* SrSnO3 in Pm-3m, at 10 GPa: r2SCAN meta-GGA (remark: without LO-TO splitting) highest Γ-point phonon frequency 785 1/cm
* vanadium monophosphide (VP) in I41md: DFT (PBEsol) (remark: without LO-TO splitting) highest Γ-point phonon frequency 410 1/cm
* BaFeO3 in Pm-3m, biaxially strained by -2.25% in the (001) plane, cell otherwise fixed: DFT (PBEsol) (remark: without LO-TO splitting) highest Γ-point phonon frequency 500 1/cm
* Ba2H3Br in P-3m1: r2SCAN+D3(BJ) (remark: without LO-TO splitting) highest Γ-point phonon frequency 916 1/cm
* AlB7N8 in P3m1, under biaxial strain of -0.5% in the (0001) plane: DFT (PBEsol) (remark: without LO-TO splitting) highest Γ-point phonon frequency 1260 1/cm
* HfSnSe4 in Cmmm: DFT (PBEsol) (remark: without LO-TO splitting) highest Γ-point phonon frequency 224 1/cm
* WMo2S2Se4 in Cm, -1.2% uniaxial strain along [010]: rVV10 (remark: without LO-TO splitting) highest Γ-point phonon frequency 389 1/cm
* Ba2PbSnSe3S in Pm, in the Ba2CaSnSe3S lattice: DFT (PBEsol) (remark: without LO-TO splitting) highest Γ-point phonon frequency 194 1/cm